We ran harmonic transition-state theory on optB88-vdW//rev-vdW-DF2 on the reaction Al(CH3)3Cl* → Al(CH3)3* + Cl* on Ru(0001) (remark: the same calculation in rev-vdW-DF2 missed its lab check on barriers; the barrier may be far too high, as the path may not begin at the reactant's lowest pose; further bonds break past the saddle) and found that its log₁₀(k_−1/s⁻¹), reverse step, per site with θ = 1 for each reacting adsorbate, T = 300 °C is 4.3.

We ran PBEsol on r²SCAN+rVV10 geometries on TiO2 (anatase, 8 f.u. cell, 4 Te in place of Ti) (one quasi-random cell, stress-free, space group P1, the ideal anatase cell's axes a ≤ b) (remark: this method missed its lab check; the anatase cell is partly reconstructed; functionals give different forms of the anatase cell) and found that its clamped-ion permittivity ε∞,a is 5.82, its ε∞ (E ∥ b) is 5.44 and its optical-frequency dielectric constant for E ∥ c is 5.80.

When 2-atom Sb cluster on the Ti(0001) surface (unreacted with the surface) is calculated with DFT-PBEsol (remark: the same calculation in r2SCAN+rVV10 missed its lab check; the program warned about an electronic state; the slab's magnetism may be an artefact), the energy of the heaped or upright form less the flat-lying form is 3.71 eV.

We ran LAK on r²SCAN geometries on an In atom (bonded to 5 O; 3.43 Å from the defect) at interstitial H (charge -1; as H on metal; nearest metals Zn at 1.7 Å, Ga at 1.7 Å, Ga at 3.1 Å, In at 3.4 Å and In at 3.4 Å) in amorphous InGaZnO4 (remark: such values missed their lab check, which had only other elements; a learned potential made the glass; usually not the lowest form at this charge; includes a lasting rearrangement of the glass) and found that its ¹¹⁵In NMR quadrupolar coupling parameter C_Q is 248 MHz.

When a missing nitrogen atom near the interface of Al0.25Ga0.75N coherently grown on GaN(0001) (1.6 Å into the Al0.25Ga0.75N from interface 2, the N face, (000-1), of GaN against Al0.25Ga0.75N, at a site bonded to 1 Al + 3 Ga) is calculated with HISS (remark: one site in one model; the same calculation in HSE06 missed its lab check), the trap energy ET − EV for the +3/+1 transition, with respect to the GaN valence band is 0.86 eV, the trap energy ET − EV for the +1/0 transition, with respect to the GaN valence band is 3.61 eV and the trap energy ET − EV for the 0/-1 transition, with respect to the GaN valence band is 3.78 eV.

We ran r²SCAN+rVV10 on oxygen-deficient Al-doped rutile TiO2 (2 Ti-site Al and 1 O vacancy in 16 f.u.) (lowest arrangement found, (110) film at -2% biaxial strain, space group Fmm2, the ideal rutile cell's axes a ≤ b) (remark: this method missed its lab check; the rutile cell can't hold a distortion that may lower it; for one orientation of the dopants; the cell is polar, so this may be a frozen ferroelectric's response; r2SCAN+rVV10 missed a lab check of how strain shifts anatase's soft mode; undoped rutile TiO2 comes out much too soft) and found that its frequency of the soft mode polarized along a is 110 cm^-1, its ω_soft (E ∥ b) is 110 cm^-1, its frequency of the c-polarised soft phonon is 85 cm^-1, its soft-mode fraction of the ionic dielectric constant along a is 0.17, its soft-mode fraction of the ionic dielectric constant along b is 0.17 and its proportion of the ionic dielectric response along c arising from the soft phonon is 0.47.

We ran LAK with a full core hole on r²SCAN geometries on an O atom (neighbours Ga at 2.00 Å (which has 5 O), In at 2.09 Å (5 O), In at 2.14 Å (6 O), In at 2.18 Å (5 O)) in a-In-Ga-O (cation ratio In:Ga = 3:1) (defect-free, quenched sample 1, 1 eV broadening, energy scale calibrated to ZnO's measured peak) (remark: not checked against measurements; a learned potential made the glass) and found that its X-ray absorption cross-section σ at O K-edge peak 1 of 3 is 0.83 Mb, its O K-edge absorption cross section at the 2nd of 3 peaks is 0.67 Mb and its peak absorption cross section σ_peak at the oxygen K edge (3rd peak out of 3) is 0.73 Mb.

When the Mn–As pair (neutral atoms, isolated) (lowest electronic state found, spin-unrestricted) is calculated with scalar-relativistic MP2 (remark: unlike r2SCAN's), the net number of unpaired spins at a separation of 1.3 Å is 6, the net number of unpaired spins at a separation of 1.4 Å is 0.00, the net number of unpaired spins at a separation of 1.5 Å is 0.00 and the net number of unpaired spins at a separation of 1.6 Å is 2.

When L12 NbZn3 [#221] is calculated with DFT (r2SCAN), the lattice parameter a is 3.9013 Å. Measurements on NbZn3 (Pm-3m) find a = 3.934 Å (cubic, ordered Cu3Au-type arrangement, X-ray powder diffraction).

We ran transition-state theory on HSE06-D3(BJ)//r²SCAN+rVV10 on isopropoxodimethylaluminium adsorbed on a full inhibitor layer of (dimethylamino)trimethylsilane (bound by SiMe3(NMe2) + H* → SiC3H9* + C2H7N; 2.7 per nm²) on amorphous Al2O3 surface bearing 7.2 OH groups per nm² (1.11 nm² cell, gas at 10 Pa) (remark: not checked against measurements; one patch of a glass that a learned potential made; the slab has a lower form; with estimated vibrations) and found that its base-10 logarithm of the equilibrium fractional coverage of the intact adsorbate at 250 °C, without reactions is -7.0.

We ran RPBE on a single Cu adatom on Co(0001) with Zn in a quarter of its top layer (remark: the added element's arrangement is assumed) and found that its nearest Co neighbor distance at the minimum-energy binding site is 2.44 Å, its vertical adatom height in the most favourable adsorption site, referenced to the clean surface's outermost atom is 1.55 Å, its q_Bader at the most stable adsorption site is -0.01 e and its magnitude of the Hirshfeld atomic spin population N↑ − N↓ of the adatom at the minimum-energy site is 0.10 μ_B.

When a 4-monolayer-thick MoS2 nanosheet in an AbA-BcB-AbA-BaB arrangement (sites lettered from the bottom, anions in capitals) is calculated with rev-vdW-DF2 with spin-orbit coupling (remark: not checked against measurements), the CBM weight on layer 1 from the bottom is 12 %, the CBM weight on layer 2 from the bottom is 24 %, the CBM weight on layer 3 from the bottom is 45 % and the CBM weight on layer 4 from the bottom is 19 %.

When oxygen incorporated on the nitrogen sublattice complexed with a vacant silicon site in β-trisilicon tetranitride (charge -3, on the N site with 3 Si at 1.73 Å, atom: Si with 1 O at 1.63 Å and 3 N at 1.72 to 1.75 Å, 1.6 Å from the defect) is calculated with PBEsol ΔSCF on r²SCAN geometries (remark: such values missed their lab check; the frozen core may make Si's shifts 10 to 20% too large), the Si 2p core-level binding energy shift from the defect-free crystal is -0.95 eV.

When the reaction Si-O + NH3 → Si-NH2 + H-O of one molecule with one Si-O bond in amorphous-phase SiO2 (at one 1.65 Å bond picked for a low transition state and for a low product, with the attacked Si bonded to 4 O, and the leaving O to 2 Si at an angle of 157° to the bond) is calculated with PBE0-D3(BJ) on r²SCAN+rVV10 geometries (remark: a learned potential made the glass), the calculated electronic gap of the cell at k = 0 before the gas molecule enters is 8.25 eV, the calculated zone-center band gap of the supercell with the intact molecule next to the reaction site is 7.78 eV, the calculated electronic gap of the cell at k = 0 in the transition state (TS) is 7.00 eV and the calculated Γ-point band gap of the product supercell is 7.37 eV.

When L10 CuAu [#123] (r2SCAN structure) is calculated with DFT (r2SCAN) (remark: the lattice has imaginary phonons at 295 K in one or more functionals), the ⟨vF⟩ is 12.4 ×10⁵ m/s.

We ran B2GP-PLYP-D3(BJ)//ωB97X-D3(BJ) on gaseous BBr3(PMe3) (name: tribromo(trimethylphosphine)boron) (remark: not checked against measurements) and found that its first vertical ionization energy is 9.14 eV, its AIE is 8.79 eV, its adiabatic electron affinity EA_ad (anion fragments into a weakly bound complex) is 0.38 eV and its VDE (fragmented anion, loosely held together) is 3.14 eV.

When a Zn atom (bonded to 4 O; 3.95 Å from the defect) at an O vacancy (charge 0; the missing O was bonded to 1 In, 1 Ga and 2 Zn; nearest metals Zn at 1.6 Å, In at 1.9 Å, Zn at 2.3 Å, Ga at 2.5 Å and Zn at 3.2 Å) in amorphous In-Ga-Zn-O (In:Ga:Zn = 1:1:2) is calculated with HSE06 on r²SCAN geometries (remark: such values missed their lab check; a learned potential made the glass; it may ionize in a larger cell; includes a lasting rearrangement of the glass), the ⁶⁷Zn quadrupole coupling constant (C_Q) is 34.5 MHz.

When the gas-phase dissociative ionization e⁻ + Si(NMe2)3 → Si(NMe2)2⁺ + NMe2 + 2 e⁻ is calculated with ωB97M-V//ωB97X-D3(BJ) (remark: not checked against measurements), the Eth (thermochemical, 0 K) is 9.44 eV.

We ran r²SCAN+rVV10 on wurtzite AlN with Li on 16.7% of the cation sites and P on 16.7% of the cation sites (stress-free, one quasi-random Al32Li8P8N48 cell) and found that its static relative permittivity εr normal to c at constant strain is 10.76 and its static dielectric constant parallel to c at constant strain, ε∥^S is 11.63.

We ran transition-state theory on r²SCAN-D4//ωB97M-V on the gas-phase reaction SbBr3 + NH3 → SbBr2(NH2) + HBr (remark: not checked against measurements; the saddle lies below the separated products; the barrier from the reactants' complex may be much higher) and found that its log10(k′/s⁻¹), with k′ the pseudo-first-order rate constant at 100 Pa co-reactant and 200 °C is -2.3, its log10(k′/s⁻¹), with k′ the pseudo-first-order rate constant at 100 Pa co-reactant and 300 °C is -1.4 and its log10(k′/s⁻¹), with k′ the pseudo-first-order rate constant at 100 Pa co-reactant and 400 °C is -0.7.

When the etch step (*Si)(*SiF)2SiF + H2O(g) → (*Si)(*SiF)SiF(OH) + *SiHF (H2O breaking the Si-Si chain bond) on Si(110) with a monolayer of F (one on each outermost Si atom) (1.25 nm² cell) is calculated with HSE06-D3(BJ)//r²SCAN+rVV10 with a CCSD(T) cluster correction (remark: r2SCAN+rVV10 missed its lab check on barriers), the E_act (adsorbed reactants → TS) is 3.32 eV, the ΔETS vs. isolated reactants is 3.01 eV and the reverse activation energy is 3.13 eV.

When interstitial Zn in Si-rich a-SiN:H (13 at.% H) (charge 0, mean over cells) is calculated with r²SCAN+rVV10 on r²SCAN geometries (remark: not checked against measurements; the glass is a bond-switching model), the ΔE‡ for 10 Å migration from the lowest-energy site is 2.34 eV.

When Cu substituting for Ru at the metastable form of the coincidence interface of RuAl(110) with O-terminated α-quartz SiO2(0001) (one solute atom per 1.26 nm², matched at 10:6 surface cells, rotated by 0°, SiO2 strained by 1.1% and -1%) is calculated with DFT (r2SCAN) (remark: this method missed its lab check; an idealized interface, with no sites tried inside the SiO2; the partner has distorted; the clean interface may be only metastable; the fracture surfaces are metastable; the host has moments that may be an artifact; the interface was relaxed in a higher electronic state; the conductor would break within itself first; the bare oxygen-rich face may have a lower form), the solute-induced change in the work of separation per solute atom in the Rice-Wang model, solute on the RuAl side after fracture (negative = embrittling) is 0.50 eV and the segregation-induced change in W_sep per unit area (solute staying on the RuAl fracture surface) is 0.06 J/m².

We ran r²SCAN + Landauer transport on the Σ17 (223)[1-10] symmetric tilt grain boundary in fluorite CoSi2 (remark: this method missed its lab check on pure metals' clean boundaries; may include another fault beside the boundary; a lower structure may exist; may depend on the cell's size; the boundary is a wide layer) and found that its specific resistance is 2.70 fΩ m², its mean probability of electron backscattering at the interface is 68.9 % and its ballistic Landauer conductance per unit area is 0.2548 ×10¹⁵ S/m².

We ran rev-vdW-DF2 on NH2 adsorbed on bare NiAl(110) (coverage 1.08 per nm², intact) (remark: the same calculation in r2SCAN+rVV10 missed its lab check) and found that its E_ads (negative for stable adsorption) is -3.03 eV.

When an isolated pair of neutral He and Cr atoms (lowest electronic state found, relative to the separate atoms) is calculated with scalar-relativistic r²SCAN (remark: not checked against measurements), the energy relative to the separated atoms at R = 0.25 Å is 742.2 eV, the energy relative to the separated atoms at R = 0.3 Å is 493.4 eV, the energy relative to the separated atoms at R = 0.35 Å is 337.6 eV, the energy relative to the separated atoms at R = 0.4 Å is 237.7 eV, the energy relative to the separated atoms at R = 0.45 Å is 172.2 eV and the energy relative to the separated atoms at R = 0.5 Å is 128.0 eV.

When wurtzite-type GaN ((0001) film at +2% biaxial strain) is calculated with DFT (r2SCAN) (remark: not checked against measurements), the static relative permittivity εr normal to c at constant strain is 10.28 and the static dielectric constant parallel to c at constant strain, ε∥^S is 10.85.

When gaseous Co(SiH3)(CO) (name: carbonyl(silyl)cobalt) is calculated with ωB97X-D3(BJ), the q_Hirshfeld(Co) is 0.20 e, the Hirshfeld group charge q(silyl) is -0.25 e, the Hirshfeld charge of the carbonyl ligand is 0.05 e, the spin population (Hirshfeld) of the cobalt atom is 2.07, the net spin on the silyl (SiH₃) ligand in the Hirshfeld scheme is -0.01 and the Hirshfeld spin density on the CO ligand is -0.06.

When an H atom (neighbours Zn at 1.64 Å (which has 3 O), In at 1.84 Å (5 O); nearest O at 2.56 and 2.62 Å; H at 2.17 Å) at an O vacancy holding two H (charge 0; as two H on metals; the missing O was bonded to 2 In and 2 Zn; nearest metals Zn at 1.9 Å, Zn at 2.3 Å, In at 2.4 Å, In at 2.6 Å and Zn at 2.7 Å) in amorphous In-Zn oxide (In:Zn = 1:3) is calculated with DFT (r2SCAN) (remark: such values missed their lab check, which had only other elements; a learned potential made the glass; includes a lasting rearrangement of the glass), the ²H quadrupole coupling constant C_Q is 0.076 MHz and the quadrupolar asymmetry parameter ηQ is 0.23.

We ran r²SCAN+rVV10 on the reaction Si-O + HCl → Si-Cl + H-O of one molecule with one Si-O bond in amorphous silicon oxyfluoride (SiOF) whose F atomic fraction is 7% (represented by Si36F8O68) (at one 1.62 Å bond picked for a low transition state, with the attacked Si bonded to 4 O, and the leaving O to 2 Si at an angle of 131° to the bond) (remark: this method missed its lab check on reaction energies; the glass is a bond-switching model) and found that its energy change on reaction, starting from the free gas and the gas-free glass (negative when favoured) is 0.68 eV.

When the TiN(100) surface carrying 5.6 adsorbed chlorine atoms per nm², with no adsorbates beforehand (0.71 nm² cell) is calculated with rev-vdW-DF2//r²SCAN+rVV10, the work function (WF) is 6.00 eV and the Δφ vs. the unmodified surface is 2.82 eV.

When the gas-phase reaction Al(tBu)3 + HF → Al(tBu)2F + isobutane is calculated with ωB97M-V//PBE0-D3(BJ) (remark: not checked against measurements; the reactants first form a complex; the barrier from the reactants' complex may be much higher), the single-step enthalpy barrier at 298 K from separated reactants is -31.1 kJ mol⁻¹, the apparent Gibbs free energy barrier of the single step at 298 K and 1 bar, relative to infinitely separated reactants is 12 kJ mol⁻¹, the apparent Gibbs free energy barrier of the single step at 500 K and 1 bar, relative to infinitely separated reactants is 42 kJ mol⁻¹ and the apparent Gibbs free energy barrier of the single step at 700 K and 1 bar, relative to infinitely separated reactants is 71 kJ mol⁻¹.